First-principles data

When an orthorhombic (Pca2_1) Hf0.5Zr0.5O2(001) ferroelectric capacitor with O-terminated RuO2(100) electrodes at zero bias (8 cation planes thick, ordered alloy, rutile RuO2 strained to fit the film, abrupt single-domain model, polarization counted from cubic fluorite, with 1/2 O removed and 1/2 N added for each outermost cation at its top interface, polarized toward the top interface, at the interface that the polarization points toward) is calculated with r2SCAN+rVV10 (remark: not checked against measurements; an electrode reconstructed; the film became distorted at an interface; the film reconstructed here), the number of contacts per unit area between film Zr and electrode O atoms is 6.3 per nm², the d_min(Zr_film–O_electrode) is 2.02 Å, the mean interfacial bond length between film Zr and electrode O is 2.15 Å, the number of contacts per unit area between film O and electrode Ru atoms is 3.8 per nm², the d_min(O_film–Ru_electrode) is 2.03 Å and the mean interfacial bond length between film O and electrode Ru is 2.06 Å.